First-principles data

We ran HSE06 on Pt<sub>2</sub>Rh (space group I4/mmm) and found that its calculated band gap is 0.0 eV. When VRuBi (space group F-43m) is calculated with r2SCAN+SOC, the hole conductivity effective mass (directional harmonic mean) is 0.791 m_0. When chalcopyrite-type CuPN<sub>2</sub> (-0.8% isotropic strain within the (110) plane) is calculated with r2SCAN-L, the strain energy is 1.710 meV atom⁻¹ and the average in-plane stress (σ<sub>xx</sub> + σ<sub>yy</sub>)/2 (tensile > 0) is -3.263 GPa. When Cd3ZnSe3Te (space group P3m1) is calculated with PET-MAD-S 1.6 (machine-learned potential), the ΔH<sub>f</sub> is -0.7 eV atom⁻¹.